DFT results

formula  symmetry  case  theory  remark  result
α-GeSe  Pnma  interstitial Si  DD-RSH-CAM  this charge state isn't settled  d_min(Si–Se), q = -2 2.25 Å
MgZn3Se4  P-43m  Si on Se's site, an ordered alloy  DD-RSH-CAM  -  d_min(Si–Se), q = +4 2.32 Å; silicon displacement from the lattice site in the +4 charge state 2.45 Å; d_min(Si–Zn), q = +2 2.32 Å; silicon displacement from the lattice site in the +2 charge state 1.85 Å; d_min(Si–Zn), q = +1 2.40 Å; silicon displacement from the lattice site in the +1 charge state 0.85 Å